DFT results

wurtzite GaN (P63mc), Fe on Ga's site next to interstitial N, charge +1, spin 5/2, about C1 symmetry, nucleus: Fe with 5 N at 1.90 to 2.03 Å, part of the defect and with the most spin | DD-PBE0 on HSE06 geometries (remark: transition-metal guests' couplings missed their lab check; a state with opposed spins is lower; not HSE06's ground state; the orbital term is left out, and may be large) | isotropic component of the ⁵⁷Fe A tensor: -10.8 MHz | anisotropic ⁵⁷Fe hyperfine coupling constant b (A∥ = a + 2b): 2.33 MHz